Calculated properties

At the r2SCAN level, K2Pr2Sb2O [I4/mmm, tetragonal] shows a volume per atom of 32 A^3/atom. According to r2SCAN, Ti2Nb3C [P-1] has a volume per atom of 16 A^3/atom. At the r2SCAN level, CaMnO2 [I-42d, tetragonal] shows a volume per atom of 15 A^3/atom. According to r2SCAN, GeN [Pnnm, orthorhombic] has a volume per atom of 15 A^3/atom.